{"compound": "gaseous Y(NCO)3⁺", "system": "doublet, cation of: tris(isocyanato)yttrium", "method": "ωB97X-D3(BJ)", "Hirshfeld charge on the Y atom [e]": 1.30, "least positive Hirshfeld charge on one isocyanato ligand [e]": -0.26, "most positive Hirshfeld charge on one isocyanato ligand [e]": -0.02, "Hirshfeld spin population on the Y atom": -0.01, "lowest Hirshfeld spin population on one isocyanato ligand": 0.00, "highest Hirshfeld spin population on one isocyanato ligand": 0.50}
{"compound": "gaseous Y(OH)(OEt)2", "system": "name: diethoxo(hydroxo)yttrium", "method": "ωB97X-D3(BJ)", "Hirshfeld charge on the Y atom [e]": 0.97, "Hirshfeld charge on the hydroxo ligand [e]": -0.33, "Hirshfeld charge on each ethoxo ligand [e]": -0.32}